Computed values

alpha-Al2O3 [R-3c, rhombohedral], vacancy–C complex (Vac_Al–C_Al), charge +3, spin 5/2, about C1 symmetry, nucleus: Al with 6 O at 1.91 to 1.93 Å, part of the defect, 3.69 Å from the atom with the most spin by HSE06 (remark: the isotropic part lacks core polarization) => isotropic hyperfine parameter a for ²⁷Al -0.30 MHz, axial part b of the aluminum-27 hyperfine interaction (A∥ = A_iso + 2b) 0.20 MHz
wurtzite AlN [P63mc], N on Al's site, charge -2, spin 1, about Cs symmetry, nucleus: Al with 4 N at 1.86 to 1.93 Å, 2.41 Å from the atom with the most spin, mean of 2 alike by r2SCAN on HSE06 geometries (remark: the isotropic part lacks core polarization) => isotropic hyperfine parameter a for ²⁷Al 27.2 MHz, axial part b of the aluminum-27 hyperfine interaction (A∥ = A_iso + 2b) 2.25 MHz